crystal, symmetry, system, theory, remark, result
Ga₃TeSe₂, "Cm, No. 8", biaxially strained by -1% in the (001) plane, rVV10, without LO-TO splitting, highest zone-center phonon frequency 280 cm-1
CaAgTeCl, R-3m, -, PET-OMat-S+D3(BJ) (machine-learned potential), -, bulk modulus 45 GPa
PdHf₂Si₂, "Immm, No. 71", -, GGA-PBEsol, -, volume 16.2 Å³/atom
antiperovskite SnCa₃O, -, biaxially strained by +0.75% in the (110) plane, r²SCAN+D3(BJ), -, "energy relative to the unstrained cell 1.167 meV/atom; mean in-plane stress, positive in tension 1.119 GPa"
Pd2GeSi, Fm-3m, -, GGA-PBEsol, -, lowest optical phonon at the zone centre (negative if imaginary) 109.0 cm⁻¹
InSbO₃, "R3m, No. 160", -, WC, -, volume 15.8 Å³/atom
WVNbTi, "F-43m, No. 216", biaxially strained by -1.5% in the (001) plane, PET-OMAD-S (machine-learned potential), without LO-TO splitting, highest zone-center phonon frequency 271 cm-1
Cd₂Mg₃Se₅, "I-4m2, No. 119", with the lattice vectors of Mg₃Hg₂Se₅, PET-MAD-S 1.6 (machine-learned potential), -, lowest optical phonon at the zone centre (negative if imaginary) 41.13 cm⁻¹
LiRbBr₂, "Immm, No. 71", +1.5% axial strain along [100] at fixed cross-section, r2SCAN meta-GGA, without LO-TO splitting, highest zone-center phonon frequency 364 cm-1
BiInO₃ (bismuth indate), "R3c, No. 161", -, DD-RSH-CAM, -, computed smallest direct gap 5.242 eV
V4C3, C2/m, -, GGA-PBEsol, without LO-TO splitting, highest zone-center phonon frequency 734 cm-1
Pb₃Sr₂BaSe₅S, "P1, No. 1", -, PET-MAD-S 1.6 (machine-learned potential), -, shear modulus (Hill average) 27.12 GPa; Young's modulus (Hill average) 67.88 GPa; highest zone-centre vibration of the computed cell 189.9 cm⁻¹; energy of mixing from BaSr2Pb3S6 and BaSr2Pb3Se6 in the C2/m structure 3.226 meV/atom; Poisson's ratio (Hill average) 0.252; longitudinal speed of sound in a polycrystal 3.648 km/s